First-principles data

PbZrO3 in P21/c, (100) surface, 13.9 Å film by r²SCAN → IP 5.47 eV